Simulation summary

Crystal  Symmetry  Case  Functional  Remark  Result
RuAl  Pm-3m  C_i defect  RPBE  not checked against measurements  relative formation energy of C (most stable site = 0) under extreme Ru-rich conditions, at which a native defect forms at no energy cost 0.00 eV; relative formation energy of C (most stable site = 0) under extreme Al-rich conditions, at which a native defect forms at no energy cost 0.00 eV; E_f − E_f,min for C sites at mid-range chemical potentials 0.00 eV
Zr(NMe2)4 adsorbed on amorphous Si3N4 with 4.3 NH2 and 4.3 NH per nm²  -  intact molecule, surface coverage 0.86 nm^-2  r²SCAN+rVV10  not checked against measurements; partly dissociated, with a bond stretched by over 18%; one small patch, and a learned potential made the glass; the surface is metastable, as it has a lower form; a bond of the surface opens  adsorption energy, defined as E(adsorbate/surface) − E(surface) − E(free adsorbate) -1.80 eV
amorphous In-Ga-Zn oxide (In:Ga:Zn = 2:1:1)  -  O atom (of a hydroxyl; neighbours In at 2.22 Å (which has 5 O), In at 2.30 Å (6 O), In at 2.45 Å (6 O); H at 0.986 Å; 0.99 Å from the defect) at interstitial H (charge +1; as a hydroxyl; nearest metals In at 2.6 Å, Ga at 2.6 Å, In at 2.6 Å, Ga at 2.6 Å and In at 2.9 Å)  LAK on r²SCAN geometries  such values missed their lab check; a learned potential made the glass; includes a lasting rearrangement of the glass; the sign means little, as η is near 1  ¹⁷O quadrupole coupling C_Q (eQV_zz/h) -5.16 MHz; electric field gradient asymmetry parameter 0.94
amorphous InGaZnO4 (cooled at 270 K/ps)  -  Zn atom (neighbours O at 1.94, 2.01 and 2.13 Å; H at 1.66 Å; nearest metal In at 3.02 Å; 1.48 Å from the defect) at an O vacancy holding one H (charge -1; as H on metal; the missing O was bonded to 1 In, 1 Ga and 1 Zn; nearest metals Zn at 1.5 Å, Ga at 2.0 Å, In at 2.8 Å, In at 3.2 Å and Ga at 3.3 Å)  r²SCAN  not checked against measurements; a learned potential made the glass; it may ionize in a larger cell; metals trap two of the electrons, and in HSE06 such forms are almost never as stable as charge +1; without the cell's charged background, about 0.2 eV higher per unit of positive charge; with the core hole its sign may differ  initial-state Zn 1s core-level shift (CLS) from the mean Zn binding energy in the defect-free film 0.43 eV; ΔE_B(Zn 1s, initial state) with respect to the same site in the defect-free cell 0.55 eV
gaseous Zr(SH)  -  name: (sulfanyl)zirconium  ωB97X-D3(BJ)  a ground state's spin is unsure; the neutral has a lower form  harmonic wave number ν̃ of vibration 1 of 3 in order of increasing energy 359 cm-1; harmonic wave number ν̃ of vibration 2 of 3 in order of increasing energy 472 cm-1; harmonic wave number ν̃ of vibration 3 of 3 in order of increasing energy 2687 cm-1
the first transition state in the aqueous cleavage of the Si-O bond of Si(OH)3-OGe(OH)3 (a cluster model of SiGe's oxide) by F⁻  -  3 further explicit waters, etchant at 1 mol/L, associative path; at this point: Si-F forms  ωB97M-V/SMD//B3LYP-D4  -  Wiberg bond index (WBI) for the Si-O bond to the departing group 0.70; partial charge on the central Si from IAO population analysis 1.90 e; IAO atomic charge on the departing O atom -0.98 e; WBI(Si–F, forming) 0.24
amorphous In-Ga-Zn oxide (In:Ga:Zn = 10:1:1)  -  In atom (neighbours O at 2.09, 2.13, 2.15, 2.23 and 2.27 Å; H at 1.98 Å; nearest metal In at 3.12 Å; 1.98 Å from the defect) at interstitial H (charge -1; as H on metal; nearest metals In at 2.0 Å, In at 2.0 Å, In at 2.5 Å, In at 3.0 Å and Zn at 3.1 Å)  HSE06 ΔSCF on r²SCAN geometries  not checked against measurements; a learned potential made the glass; usually not the lowest form at this charge; without the cell's charged background, about 0.2 eV higher per unit of positive charge  ΔBE(In 3d) relative to the In mean in the defect-free film -0.42 eV
reaction Ni(iPr-dad)2(g) + Al(CH3)3(g) → NiAl(s) + 5 CH3CCH(g) + 4 HCN(g) + 17/2 H2(g)  -  iPr-dad: 1,4-diisopropyl-1,4-diazabutadiene  optB88-vdW//rev-vdW-DF2  this method missed its lab check, putting depositions too far uphill  ΔE_rxn (electronic) 17.69 eV; Gibbs reaction energy at 200 °C, all gases at 1 bar each 4.39 eV; Gibbs reaction energy at 300 °C, all gases at 1 bar each 2.12 eV; Gibbs reaction energy at 400 °C, all gases at 1 bar each -0.16 eV
hydroxylated (101) face of α-cristobalite SiO2 with 4.9 OH nm⁻² present as single silanols  -  gain peak (mostly the symmetric C-H stretch of CH3 bonded to N; the higher in wavenumber of 2 such) in the infrared difference spectrum (after less before, reacting groups only, field normal to the surface, 20 cm-1 line width) of the step O-H* + SiMe2(NMe2)2 → O-SiMe(NMe2)2* + CH4, lateral cell size 1.6 nm²  r²SCAN+rVV10  not checked against measurements; the product may have lower forms  integrated absorption intensity A gained per cell, as for one IR line of equal height 23 km/mol
gas-phase reaction Si(NMe2)2(OiPr)2 → Si(NMe2)(OiPr)2 + NMe2  -  -  r²SCAN-D4//PBE0-D3(BJ)  not checked against measurements  DH_298 (bond dissociation enthalpy) 389.9 kJ mol⁻¹
Y2Ni2Sn  Immm  r2SCAN structure, axes a < b < c  PBEsol + Boltzmann transport with a constant mean free path  the same calculation in r2SCAN missed its lab check; a component's sign depends on the scattering that is assumed  low-field ordinary Hall constant at 295 K for a field applied along the a direction (positive if hole-like) -2.13 ×10⁻¹⁰ m³/C; ordinary Hall coefficient R_0 at 295 K in a weak field parallel to b (negative for electron-like carriers) -2.90 ×10⁻¹⁰ m³/C; low-field ordinary Hall coefficient R_H at 295 K for B ∥ c -0.620 ×10⁻¹⁰ m³/C; 295 K ordinary Hall coeff. (low field, avg. over directions, − for electrons, + for holes) -1.88 ×10⁻¹⁰ m³/C
hydroxylated monoclinic ZrO2(-111) with 4.5 bridging OH nm⁻²  -  reaction C4H9O2* + H* → C4H10O2 at a full inhibitor layer of butanal (bound by butanal + H* → C4H9O*; 3.0 per nm²), lateral cell area: 1.33 nm²  transition-state theory on rev-vdW-DF2//r²SCAN+rVV10  r2SCAN+rVV10 missed its lab check on layers' densities and losses; the reference surface relaxed to a lower form  log₁₀ of the net reaction rate per surface site (s⁻¹) at 150 °C, side reactions ignored -7.1; log₁₀ of the net reaction rate per surface site (s⁻¹) at 250 °C, side reactions ignored -2.1; log₁₀ of the net reaction rate per surface site (s⁻¹) at 350 °C, side reactions ignored 1.2; log₁₀ of the net reaction rate per surface site (s⁻¹) at 450 °C, side reactions ignored 3.6
Cu  Fm-3m  Mn impurity on the (111) surface, unreconstructed vicinal (557) surface, A-type steps, terrace width 12.4 Å, one Mn per 7.6 Å of step length, relative to Mn substituting for a surface Cu atom at the terrace center  r²SCAN+rVV10 on rescaled PBEsol geometries  not checked against measurements; a single point with large forces left, so relaxing it would change the energy  E_site (solute replacing Cu at the step edge) -0.02 eV; relative energy of the solute on a first-layer Cu lattice site at the base of the step 0.01 eV; relative energy of the step-bound adatom configuration (additional Cu atom taken at the bulk energy per atom) 0.17 eV; site energy of the solute adsorbed on the terrace, with a bulk reservoir for the extra copper atom 0.82 eV
aqueous acid attack by H3O⁺ on cluster-modeled TiO2 (Ti(OH)2F-OTi(OH)3) with hydrolytic Ti-O bond rupture  -  3 additional explicit water molecules, 1 M etchant, hydrolysis  PBE0-D3(BJ)/SMD//B3LYP-D4  this method missed its lab check; the metal has fewer neighbors than in many solids, so may react far more easily than its film; the metal may hold too few waters; ωB97M-V's barriers on metals are below measured ones; forms with a further bridge, which can be much lower, were left out  overall free-energy barrier ΔG‡ (25 °C, largest climb from the reactants or any earlier minimum) 36.9 kJ mol⁻¹; log10 of the per-bond transition state theory rate in s⁻¹ at 25 °C in 1 M etchant 6.3
lanthanum in place of an tantalum atom in amorphous Ta36Si14N50  -  avg. over sites  PBEsol on r²SCAN geometries  not checked against measurements; a learned potential made the glass; only 1 site gave a value  substitution energy relative to bulk La and bulk Ta -0.93 eV
near-interface Hf_Ga plus H in an a-Al2O3/a-InGa3Zn2O8 stack  -  2.2 Å deep in a-InGa3Zn2O8, measured from interface 1  HISS  one site in one model; not checked against measurements  ΔE of the passivation reaction with H2 molecules as reference, E_F = midgap of a-InGa3Zn2O8 (ΔE < 0 exothermic) -1.85 eV
Ru(10-15): cyclo[CH(O)CH2CH2CHCHCH]* → cyclo[CH(O)CH2CHCHCHCH]* + H*  -  -  rev-vdW-DF2  this method missed its lab check  activation energy from the adsorbed reactant 0.21 eV
Rh(211)-adsorbed Rh(CH3C(O)CHC(CH2)O)(C2H4)2  -  -  rev-vdW-DF2  -  net charge of the adsorbed species by Bader analysis -0.74 e; ΔΦ_ads at an area of 1.78 nm² per adsorbate -0.52 eV; wavenumber of the stiffest harmonic adsorbate mode 3087 cm-1
three-step thermal ALD of Ir on the Ir(111) surface with sequential IrH(PF3)4, O2 and NH3 exposures  -  doses: 10 Pa for 2 s then 100 Pa for 10 s then 100 Pa for 10 s, with 5 s purges  a mean-field microkinetic model on rev-vdW-DF2 (worse than guessing on published processes)  this model missed its lab check; self-limited growth  net Ir GPC at 100 °C 3.5 atoms/nm²
free-standing α-Al2O3 in the corundum structure (R-3c, (0001) slab, thickness = 8 cation layers)  -  orientation given for a 4.8 × 4.8 × 13.0 Å bulk cell, each surface with 1 NH in place of 1 O per 20 Å²  one-shot HSE06 on r²SCAN+rVV10 orbitals and geometries  not checked against measurements; sensitive to the arrangement of H; the k-mesh can miss a band edge  VBM depth below the mean vacuum level of the two faces 6.09 eV; depth of the conduction band minimum below the vacuum level, averaged over both faces 0.88 eV; calculated energy band gap (counting any surface states) 5.21 eV
electron-impact ion-pair formation from gas-phase InH2Br giving InH2⁺ and Br⁻  -  -  ωB97M-V//ωB97X-D3(BJ)  not checked against measurements  thermodynamic threshold (T = 0 K) 7.05 eV
amorphous 4:1:1 indium-gallium-zinc oxide  -  O atom (bonded to 2 In and 1 Ga at 1.87 to 2.12 Å), melt-quench model no. 3, without defects  HSE06 on r²SCAN geometries  such values missed their lab check; a learned potential made the glass  ¹⁷O quadrupole coupling C_Q (eQV_zz/h) 5.65 MHz
TaAl3 (001)  I4/mmm  D022 structure, 17.0 Å slab, relaxed in the 1×1 cell, cut between atomic planes 2.12 Å apart, with Al outermost on one side and Ta and Al on the other, on the side cut with Al outermost, for the outermost Al atom  r²SCAN  -  outward relaxation relative to the bulk-terminated position -0.02 Å; in-plane shift Δr_∥ from the bulk lattice site 0.00 Å; net Bader charge 0.19 e; closest Al–Al separation 2.71 Å
H/4H-SiC(0001) (one H on every first-layer Si)  -  reaction Si-H* + MoOCl4 → Si-Cl* + MoHOCl3, lateral cell area: 0.98 nm²  r²SCAN+rVV10  this method missed its lab check on barriers; on the hexagonally stacked one of this polytype's two terraces  apparent activation energy relative to the separated reactants 1.49 eV